| formula | case | theory | remark | result |
|---|---|---|---|---|
| amorphous-phase InGaZnO4 | O atom (bonded to 2 In and 1 Ga; 3.77 Å from the defect) at interstitial H (charge +1; as a hydroxyl; nearest metals Ga at 2.4 Å, Zn at 2.5 Å, In at 2.7 Å, Ga at 2.8 Å and In at 3.1 Å) | r²SCAN | such values missed their lab check; a learned potential made the glass; the sign means little, as η is near 1 | ¹⁷O C_Q 3.96 MHz; electric field gradient asymmetry parameter 0.96 |
| amorphous oxide of In and Zn in the atomic ratio 2:1 | O atom (bonded to 2 In and 3 Zn; 3.24 Å from the defect) at interstitial H (charge +1; as a hydroxyl; nearest metals Zn at 2.4 Å, Zn at 2.5 Å, In at 2.6 Å, In at 2.7 Å and In at 2.9 Å) | LAK on r2SCAN geometries | such values missed their lab check; a learned potential made the glass | ¹⁷O C_Q -1.25 MHz |